Computed values

Calculations on a 2D sheet of Sn2SSe with DFT (PBEsol) yield an electron affinity (EA) of 3.40 eV.
With r2SCAN meta-GGA, we obtain for a 2D sheet of AlScCl6 (+3% in-plane biaxial strain) an electron affinity (EA) of 4.27 eV.